PdNi2 (#141) by DFT-r2SCAN => G 76 GPa, Young's modulus (Y) 201 GPa